{"compound": "(100) Rh2PdGa4 surface", "space_group": "P4/mmm, no. 123", "method": "r2SCAN+rVV10", "E_surf [J/m^2]": 1.28}
{"compound": "Cs2(SH)(SeH)", "space_group": "P42/m, no. 84", "system": "(120) surface", "method": "r2SCAN+rVV10", "E_surf [J/m^2]": 0.30}
{"compound": "Cu2CdGe3S8", "space_group": "P-4", "system": "(112) surface", "method": "DFT-r2SCAN", "remark": "may be polar", "E_surf [J/m^2]": 0.50}
{"compound": "LiSiB", "space_group": "P63mc", "system": "(0001) surface", "method": "DFT-r2SCAN", "remark": "may be polar", "E_surf [J/m^2]": 1.62}
{"compound": "NiRuSi2", "space_group": "P21", "system": "(100) surface, no spin", "method": "DFT-r2SCAN", "E_surf [J/m^2]": 1.60}
{"compound": "(11-26) LaThB4C2 surface", "space_group": "R-3m, no. 166", "method": "DFT-r2SCAN", "E_surf [J/m^2]": 1.54}
{"compound": "(10-11) Ru2Ir3B3 surface", "space_group": "P63/mmc, no. 194", "method": "DFT-r2SCAN", "E_surf [J/m^2]": 2.50}
{"compound": "Rh3In6Te", "space_group": "Fmm2", "system": "(131) surface", "method": "DFT-r2SCAN", "E_surf [J/m^2]": 0.95}
{"compound": "(221) PtZn3 surface", "space_group": "Pm-3n, no. 223", "method": "DFT-r2SCAN", "E_surf [J/m^2]": 1.33}
{"compound": "(111) Cu2O3 surface", "space_group": "Fdd2, no. 43", "system": "another cut", "method": "DFT-r2SCAN", "remark": "may be polar", "E_surf [J/m^2]": 0.84}
{"compound": "(113) NiSi3 surface", "space_group": "P21/m, no. 11", "system": "no spin", "method": "r2SCAN+rVV10", "E_surf [J/m^2]": 1.20}
{"compound": "SrSmCuS3", "space_group": "Pnma", "system": "(100) surface", "method": "DFT-r2SCAN", "E_surf [J/m^2]": 0.76}
{"compound": "(10-10) CsHf3Te3 surface", "space_group": "P63/m, no. 176", "method": "r2SCAN+rVV10", "E_surf [J/m^2]": 0.23}
{"compound": "CsThCuPo3", "space_group": "Cmcm", "system": "(011) surface", "method": "r2SCAN+rVV10", "E_surf [J/m^2]": 0.40}
{"compound": "(011) SrLaMgSbO6 surface", "space_group": "Pc, no. 7", "method": "DFT-r2SCAN", "E_surf [J/m^2]": 1.53}
{"compound": "(02-21) Y6Pt7Ag surface", "space_group": "R-3, no. 148", "method": "DFT-r2SCAN", "E_surf [J/m^2]": 1.25}